Sc₃Mg₂SbO₉ (P3c1) | r²SCAN | formation energy: -3.09 eV/atom
BiAgCa₂ (P2₁/m) | r²SCAN+rVV10 | formation energy: -0.70 eV/atom